DFT results

## Na2Pb3NpSe6 in C2/m
HSE06 results
calculated VBM–CBM gap: 1.62 eV

## Sr$_3$PdAs$_4$ in Immm, No. 71
HSE06 results
calculated VBM–CBM gap: 0.00 eV

## ScMgAg$_4$ in C2/m, No. 12
r²SCAN results
calculated VBM–CBM gap: 0.00 eV

## Li2TlBr3 in P-4m2
HSE06 results
calculated VBM–CBM gap: 4.22 eV